Task: estimate the optB88-vdW//rev-vdW-DF2 result for CH3CH2I* → CH2CH2I* + H* on Ru(0001) precovered with 2.9 CH2CHCH2/nm² (1.02 nm² cell) (remark: the same calculation in rev-vdW-DF2 missed its lab check on clean surfaces' barriers; the clean surface's value is doubtful).
Answer: change in apparent activation energy relative to the clean surface, both measured from the gas phase 1.16 eV

Task: estimate the CCSD(T) with measured sublimation enthalpies and rev-vdW-DF2's formation energy of the solid result for the reaction 1/2 [ScCl3]2(g) + 5/2 SiH2I2(g) → ScSi(s) + 3/2 SiCl2(g) + 5/2 H2(g) + 5 I(g).
Answer: enthalpy of reaction at 298 K 12.15 eV

Task: estimate the HSE06-D3(BJ)//r2SCAN+rVV10 with a ωB97M-V cluster correction result for the etch step (*Ge)GeH2Cl + HF(g) → *GeH + GeH2ClF(g) (HF breaking the last Ge-Ge back bond) on Ge(111), with one H on each top Ge atom (1.25 nm² cell) (remark: not checked against measurements).
Answer: ΔE_ads prior to reaction (< 0 when bound) -0.27 eV, ΔE (separated reactants → separated products) 0.18 eV, ΔE (separated reactants → adsorbed products) -0.07 eV and desorption energy of the gas-phase product 0.24 eV

Task: estimate the HSE06-D3(BJ)//r2SCAN+rVV10 result for the reaction N-MoF5* + N2H4 → N-MoF4(NHNH2)* + HF (co-reactant's ligand exchange; following N-H* + MoF6 → N-MoF5* + HF; the grafted Mo is bonded to one N of the surface; one surface proton has also moved) on β-Si3N4(0001) with 6.0 NH2 and 6.0 NH per nm² (1.50 nm² cell) (remark: r2SCAN+rVV10 missed its lab check on barriers; a higher saddle may lie on the way; the saddle covers only a later part of the step; the saddle covers only part of the step).
Answer: E_b,rev referenced to the adsorbed products 0.53 eV

Q: What does PBE0-D3(BJ) on r2SCAN+rVV10 geometries give for the reaction Ca-O + HF → Ca-F + H-O of one molecule with one Ca-O bond in amorphous CaMgSi2O6 (at one 2.31 Å bond picked for a low transition state, with the attacked Ca bonded to 6 O, and the leaving O to 1 Si and 2 Ca at angles of 108° and 132° to the bond) (remark: the same calculation in r2SCAN+rVV10 missed its lab check on reaction energies; a learned potential made the glass; other bonds change too; the search is unsure in glasses with a metal; the molecule falls apart with no barrier; the attacked bond doesn't fully break)?
A: The ΔE_r with respect to the isolated gas molecule and the empty glass host (exothermic if < 0) is -1.55 eV.

Q: What does binary-encounter-Bethe (BEB) theory on G0W0 levels//ωB97X-D3(BJ) give for gaseous MgI(OH) (name: hydroxoiodomagnesium) (remark: this method missed its lab check)?
A: The σ_max (total electron-impact ionization) is 10.4 Å².

Q: What does PBEsol ΔSCF on r2SCAN+rVV10 geometries give for an O atom (bonded to N, and to Zr of the surface) of intact adsorbed N2O on bare monoclinic ZrO2(-111) (coverage 0.75 per nm²) (remark: its lab check passed, but had no case like this; less sure, as electrons probably drifted into a level that the hole pulls down)?
A: The E_B(O 1s) (adsorbate-free surface E_vac = 0, calibrated to one experimental line) is 540.89 eV and the O 1s CLS relative to the substrate component is 5.55 eV.

Q: What does r2SCAN+rVV10 on rescaled rev-vdW-DF2 geometries give for the Ir_Al defect in the topmost plane of the Al-terminated (100) surface of NiAl (remark: the same calculation in rev-vdW-DF2 missed its lab check on pure metals)?
A: The segregation energy relative to the equivalent site 5.7 Å below the surface (negative if this site is favored) is -1.44 eV.

Q: What does r2SCAN with HSE06 band edges give for interstitial K in GaAl7N8 (Cm) (an ordered alloy, in the growth that favours it most, with chemical potentials relative to the elements of -0.18 eV for K) (remark: a lower state may be missing; not checked against measurements)?
A: The formation energy at the VBM for charge state +1 is 5.71 eV and the ΔH_f (E_F = E_VBM + E_g/2) is 8.33 eV.

Q: What does r2SCAN on HSE06 geometries give for a vanadium-on-Mg substitution in magnesium monoxide (charge +1, spin 1, about D4h symmetry, nucleus: O with 1 V at 2.08 Å and 5 Mg at 2.11 to 2.14 Å, 2.08 Å from the atom with the most spin, mean of 2 alike) (remark: in a test radical the isotropic part was over 25% off the all-electron value)?
A: The isotropic ¹⁷O hyperfine constant A_iso is -2.26 MHz and the anisotropic part b of the ¹⁷O hyperfine interaction (A∥ = a_iso + 2b) is 1.40 MHz.

Task: estimate the r2SCAN ΔSCF on r2SCAN+rVV10 geometries result for an O atom (in C2H6GaO3; bonded to 2 O) of the adsorbed product of the step O-GaMe2* + O3 → O-GaMe(OOOMe)* (earlier: GaMe3 binds at O-H and loses Me as CH4) on α-cristobalite SiO2(101) with 4.9 single silanols per nm² (coverage 0.61 per nm²) (remark: not checked against measurements; the product may have lower forms).
Answer: initial-state part of the O 1s shift (relative to O bonded to 2 O in gaseous O3) -5.10 eV

Q: What does r2SCAN+rVV10 give for Zr/Au(111) (single adatom, B step, triangular microfacet) (remark: this method missed its lab check on metal adatoms; one such structure, met by chance)?
A: The adsorption energy referenced to the free atom, for the incorporated or reconstructed state is -7.714 eV.

Task: estimate the PBEsol + harmonic transition-state theory on rescaled r2SCAN geometries and vibrations result for F_i diffusion in columbium (Im-3m, no. 229) (under 1 bar each of HF and H2, as if the solution stayed dilute and no compound formed) (remark: not checked against measurements).
Answer: common logarithm of the permeability coefficient in atoms per metre per second at 100 °C -3.4, common logarithm of the permeability coefficient in atoms per metre per second at 400 °C 5.9 and common logarithm of the permeability coefficient in atoms per metre per second at 800 °C 10.4

Q: What does PBE0-D3(BJ)/SMD//B3LYP-D4 give for NH2O⁻-induced Si–Si cleavage of SiH(SiH3)F-SiH3 in water (cluster model for Si) (3 further explicit waters, etchant at 1 mol/L, associative path) (remark: this method missed its lab check)?
A: The largest free energy barrier at 25 °C measured from the reactants or any preceding minimum is 61.0 kJ mol⁻¹ and the lg(k/s⁻¹) per bond from Eyring theory at 25 °C and c(etchant) = 1 mol/L is 2.1.

Q: What does PBEsol on HSE06 geometries give for a Ni-on-Si substitution (Ni_Si) in zinc-blende carborundum (3C polytype, charge -1, spin 3/2, about Td symmetry, nucleus: Si with 4 C at 1.85 to 1.90 Å, 3.07 Å from the atom with the most spin, mean of 12 alike)?
A: The Voronoi atomic spin population ρ is 0.022 electrons.

Task: estimate the HSE06 on r2SCAN geometries result for an O atom (bonded to 1 In, 1 Ga and 1 Zn; 3.94 Å from the defect) at interstitial H (charge -1; as a hydroxyl; nearest metals In at 2.6 Å, In at 2.6 Å, Ga at 2.7 Å, Ga at 2.8 Å and Ga at 3.0 Å) in amorphous In-Ga-Zn oxide (In:Ga:Zn = 1:2:1) (remark: such values missed their lab check; a learned potential made the glass; metals trap two of the electrons, and in HSE06 such forms are almost never as stable as charge +1; includes a lasting rearrangement of the glass).
Answer: oxygen-17 quadrupolar coupling C_Q -4.85 MHz

Task: estimate the r2SCAN on HSE06 geometries result for an Y-on-Al substitution next to a Be-on-Al substitution (Y_Al–Be_Al) in aluminium nitride (charge 0, spin 1/2, about C1 symmetry, nucleus: Al with 4 N at 1.84 to 1.94 Å, 1.94 Å from the atom with the most spin).
Answer: quadrupole coupling constant C_Q(²⁷Al) 7.40 MHz and Voronoi atomic spin population ρ -0.001 electrons

Q: What does HSE06 on r2SCAN geometries give for a Ga atom (bonded to 5 O; 3.85 Å from the defect) at an O vacancy (charge +2; the missing O was bonded to 3 Ga; nearest metals Ga at 2.3 Å, Ga at 2.3 Å, Ga at 2.9 Å, Ga at 3.0 Å and Zn at 3.3 Å) in amorphous ternary oxide containing gallium and zinc in a mole ratio of 5 to 1 (remark: such values missed their lab check; a learned potential made the glass; includes a lasting rearrangement of the glass; the sign means little, as η is near 1)?
A: The C_Q (e²qQ/h) of ⁷¹Ga is 7.7 MHz.

Task: estimate the ωB97M-V//ωB97X-D3(BJ) result for the gas-phase abstraction MoH2(EtCp)2 + OH → MoH2(cyclo[C(CH2CH2)CHCHCHCH])(EtCp) + H2O (remark: this method missed its lab check on transition metals' reaction enthalpies).
Answer: reaction enthalpy ΔH_r (298 K) -65.0 kJ mol⁻¹, Gibbs free energy of reaction at 100 °C and 1 bar -70.0 kJ mol⁻¹, Gibbs free energy of reaction at 200 °C and 1 bar -71.6 kJ mol⁻¹, Gibbs free energy of reaction at 300 °C and 1 bar -73.2 kJ mol⁻¹ and Gibbs free energy of reaction at 400 °C and 1 bar -74.9 kJ mol⁻¹

Task: estimate the ωB97M-V/SMD//B3LYP-D4 result for the aqueous cleavage of the Si-C bond of SiF3-CF3 (a cluster model of a low-k film, as made or after a plasma) by HF2⁻ (3 further explicit waters, etchant at 1 mol/L, a second alternative to the lowest path found, associative path) (remark: this method missed its lab check; rough, as a constrained structure stands in for a saddle).
Answer: largest free energy barrier at 25 °C measured from the reactants or any preceding minimum 106.5 kJ mol⁻¹

Task: estimate the PBEsol on r2SCAN+rVV10 geometries result for a short-circuited Ir(111)/Hf0.5Zr0.5O2(111)/Ir(111) capacitor with the film in the ferroelectric Pca2_1 phase (6 cation planes thick, ordered alloy, fcc Ir strained to fit the film, abrupt single-domain model, polarization counted from cubic fluorite, with 1/2 F added for each outermost cation at its top interface) (remark: not checked against measurements; such voltages were far off in lab checks, mostly with the wrong sign).
Answer: built-in potential difference at zero D field (electron SBH, top minus bottom) 0.12 V

Task: estimate the DFT-HSE06 result for a native O interstitial next to interstitial H (O_i–H_i) in β-gallia (net spin 1 μB at charge 0 and 0 μB at charge -1, in a metastable form at charge -1) (remark: one charge is never the lowest (negative U); the host also self-traps holes; such barriers missed their lab check, and real ones can be far lower).
Answer: Marcus barrier for hole capture in charge state -1 0.04 eV

Q: What does transition-state theory on r2SCAN+rVV10 give for the reaction Si-O + HF → Si-F + H-O of one molecule with one Si-O bond in a-Y2Si2O7 (at one 1.64 Å bond picked as typical, with the attacked Si bonded to 4 O, and the leaving O to 2 Si at an angle of 134° to the bond) (remark: not checked against measurements; a learned potential made the glass; other bonds change too; the search is unsure in glasses with a metal; includes the molecule's move from another atom, where it may react more easily; rough, as the saddle's unstable mode wasn't resolved; leaves out any barrier to the bond's final parting; no tunnelling or back reaction)?
A: The log10(k/s⁻¹) at 400 °C, with the molecule already next to the bond is 11.9 and the log10(k/s⁻¹) at 900 °C, with the molecule already next to the bond is 12.5.

Task: estimate the DFT-r2SCAN result for a hydroxyl's O at an O vacancy holding two H (charge +2) in a-In–Ga–Zn–O with cation ratio In:Ga:Zn = 3:2:1 (remark: such values missed their lab check; a learned potential made the glass).
Answer: ¹⁷O NMR quadrupolar coupling magnitude abs(C_Q), averaged over 8 sites 5.45 MHz, ¹⁷O NMR quadrupolar coupling magnitude abs(C_Q), lowest of 8 sites 3.35 MHz, highest absolute value of C_Q(¹⁷O) across 8 sites 7.61 MHz, 1σ spread in the magnitude of C_Q(¹⁷O) across 8 sites 1.35 MHz, 3-site mean of the magnitude of C_Q = eQV_zz/h for O-17 bound to 2 In and 1 Ga 4.97 MHz and 4-site mean of the magnitude of C_Q = eQV_zz/h for O-17 bound to 1 In and 1 Ga 6.34 MHz

Task: estimate the r2SCAN+rVV10//rev-vdW-DF2 result for a Si2H6 adsorbate on Si-terminated Mo3Si(110) bearing 14.8 F atoms nm⁻² (1.35 nm² cell) (remark: the same calculation in rev-vdW-DF2 missed its lab check on clean surfaces; the surface itself rearranges; the layer rearranges into a lower form than its reference; it may split as it lands; an adsorbate has partly split; may include a further rebuilding of the surface; it binds differently on the clean surface).
Answer: change in adsorbate binding energy from the clean surface (positive = weakened, negative = strengthened) 1.54 eV

Task: estimate the TASK result for O-site N near the a-SiO2/a-InGaZnO4 interface (0.3 Å into the amorphous SiO2 from interface 1, at a site bonded to 1 In + 1 Si + 1 Zn) (remark: one site in one model; a metastable level in HSE06; includes a wider rearrangement of the stack; not converged with the cell's size; the same calculation in HSE06 missed its lab check).
Answer: +3/+2 CTL referenced to the VBM of amorphous InGaZnO4 1.36 eV, +2/+1 CTL referenced to the VBM of amorphous InGaZnO4 0.71 eV and 0/-1 CTL referenced to the VBM of amorphous InGaZnO4 1.35 eV

Task: estimate the HISS result for interstitial O near the interface of Al2O3 on cation-terminated In0.5Ga0.5As(001) (3.0 Å into the In0.5Ga0.5As from interface 2, the lower cation-terminated (001) face of In0.5Ga0.5As against Al2O3, bonded to 1 As + 1 Ga at charge 0, bonded to 2 Al + 1 Ga at charge -2) (remark: one site in one model; shallow levels aren't counted).
Answer: stable charge state q for E_F anywhere in the In0.5Ga0.5As band gap 0.00 e

Q: What does HSE06 ΔSCF on r2SCAN+rVV10 geometries give for a surface Hf atom (bonded to 6 O, and to N of the adsorbate; 1.8 Å below the adsorbate-free surface's top heavy atom) beside the adsorbed product of the step O-H* + Ta(NMe2)5 → O-Ta(NMe2)4* + HNMe2 on hydroxylated (-111) surface of monoclinic HfO2 (2.3 terminal OH/nm², 2.3 bridging OH/nm², 2.3 H2O/nm²) (coverage 0.76 per nm²) (remark: its lab check passed, but had no case like this; its calibration, in a metal, may not carry over; the product may have lower forms; less sure for a transition metal in a compound)?
A: The E_B(Hf 4f7/2) (adsorbate-free surface E_vac = 0, calibrated to one experimental line) is 21.04 eV.

Q: What does DFT-HSE06 give for a vanadium-on-In substitution in bixbyite indium sesquioxide (charge +1, spin 1/2, on the In site with 6 O at a mean 2.19 Å, about C2 symmetry, nucleus: In with 6 O at 2.13 to 2.26 Å, 3.35 Å from the atom with the most spin, mean of 2 alike)?
A: The Voronoi atomic spin population ρ is 0.005 electrons, the s-orbital spin population in the atom's PAW sphere is 0.004 electrons and the l = 1 component of the spin population in the atom's PAW sphere is 0.002 electrons.

Task: estimate the PBEsol on r2SCAN geometries result for Os_i diffusion in niobium disilicide (P6222, no. 180) (remark: not checked against measurements).
Answer: energy barrier for migration parallel to [001] 1.74 eV, E_m (3D) 1.82 eV and transition-state solution energy of Os, highest saddle, vs. elemental bulk Os 5.05 eV

Q: What does r2SCAN with HSE06 band edges give for a Re-on-Si substitution (Re_Si) in zirconium(IV) silicate (I41/amd, no. 141) (remark: a further charge may be stable)?
A: The highest stable charge state is 3 e.

Task: estimate the HISS result for a missing O atom next to a Sc-on-Hf substitution (v_O–Sc_Hf) in ordered Hf0.5Zr0.5O2 (Pc, no. 7) (on the O site with 2 Hf + 2 Zr neighbours at a mean 2.19 Å, net spin 1 μB at charge 0 and 0 μB at charge -1, in a metastable form at charge 0) (remark: the host also self-traps holes; such values missed their lab check).
Answer: vertical optical emission energy, defect to valence band, charge -1 before capture 3.75 eV and vertical excitation energy from the VBM to the defect level, initial charge state 0 5.73 eV